the second transition state in the aqueous cleavage of the Si-Si bond of Si(SiH3)2(OH)-SiH3 (a cluster model of silicon) by OH⁻, 2 further explicit waters, etchant at 1 mol/L, associative path; at this point: Si-Si breaks by ωB97M-V/SMD//B3LYP-D4 -> Si-Si Wiberg bond order (bond to the leaving group) 0.45, intrinsic atomic orbital charge on the central Si 0.95 e, intrinsic atomic orbital charge on the leaving Si -0.07 e